formula & case & functional & remark & result \\
\hline
amorphous phase of In-Ga-Zn-O with 3:1:1 cation stoichiometry & O atom (bonded to 4 In; 2.85 Å from the defect) at an O vacancy holding two H (charge 0; as two H on metals; the missing O was bonded to 3 In and 1 Ga; nearest metals Ga at 1.8 Å, In at 2.3 Å, In at 2.7 Å, In at 2.7 Å and In at 3.4 Å) & LAK on r2SCAN geometries & such values missed their lab check; a learned potential made the glass; the sign means little, as η is near 1 & ¹⁷O NMR quadrupolar coupling parameter C_Q -1.71 MHz \\
amorphous phase of In-Ga-Zn-O with 1:3:2 cation stoichiometry & O atom (bonded to 1 In, 1 Ga and 1 Zn; 1.78 Å from the defect) at interstitial H (charge -1; as a hydroxyl; nearest metals Ga at 2.4 Å, In at 2.7 Å, In at 2.8 Å, Ga at 3.1 Å and Zn at 3.4 Å) & r2SCAN meta-GGA & such values missed their lab check; a learned potential made the glass; metals trap two of the electrons, and in HSE06 such forms are almost never as stable as charge +1; the sign means little, as η is near 1 & ¹⁷O NMR quadrupolar coupling parameter C_Q 3.02 MHz; quadrupolar asymmetry 0.98 \\
amorphous phase of In-Ga-Zn-O with 3:1:2 cation stoichiometry & O atom (bonded to 1 In, 1 Ga and 1 Zn; to 2 In, 1 Ga and 1 Zn without the defect; 2.81 Å from the defect) at an O vacancy (charge 0; the missing O was bonded to 1 In, 2 Ga and 1 Zn; nearest metals In at 1.7 Å, Ga at 2.0 Å, Zn at 2.1 Å, Ga at 2.2 Å and In at 3.7 Å) & r2SCAN meta-GGA & such values missed their lab check; a learned potential made the glass; it may ionize in a larger cell & ¹⁷O NMR quadrupolar coupling parameter C_Q 3.96 MHz; quadrupolar asymmetry 0.75 \\
amorphous InGaZnO4 of low density (5.53 g/cm³) & O atom (bonded to 4 In; 3.35 Å from the defect) at an O vacancy holding one H (charge -1; as H on metal; the missing O was bonded to 2 In and 1 Zn; nearest metals Zn at 1.7 Å, In at 1.7 Å, In at 2.3 Å, Zn at 3.2 Å and In at 3.3 Å) & HSE06 on r2SCAN geometries & such values missed their lab check; a learned potential made the glass; metals trap two of the electrons, and in HSE06 such forms are almost never as stable as charge +1 & ¹⁷O NMR quadrupolar coupling parameter C_Q -2.06 MHz \\